First-principles data

r²SCAN+SOC predicts that monoclinic NbW<sub>4</sub>PtAl<sub>2</sub> in #6 has a volume of 16 Å³/atom.